Computed values

Compound & Space group & System & Theory & Remark & Energy of formation [eV per atom] \\
\hline
CdHg$_2$S$_3$ & Cm, #8 & - & DFT-PBEsol & - & -0.36 \\
ordered GaTe$_{0.75}$Se$_{0.25}$ & P-3m1, #164 & P-3m1 order with 0% unlike pairs & PBE+D4 & doubtful: it includes the strain energy of another functional's geometry & -0.33 \\
ordered W$_{0.5}$Mo$_{0.5}$SSe & P-6m2, #187 & - & DFT (LDA) & - & -0.84 \\
ZrCoSi$_2$ & P4/mmm, #123 & - & DFT-PBE & - & -0.40 \\
Zr$_2$MnP$_2$ & P6$_3$/mmc, #194 & - & DFT-PBE & - & -1.03 \\
AgCuSnBi & Pmm2, #25 & - & r2SCAN+D3(BJ) & doubtful: it includes the strain energy of another functional's geometry & 0.12 \\
ordered Cd$_{0.5}$Zn$_{0.5}$O & R-3m, #166 & - & DFT-PBEsol & - & -1.18 \\
In2GeSiO7 & Cm & - & DFT (r2SCAN) & - & -2.20 \\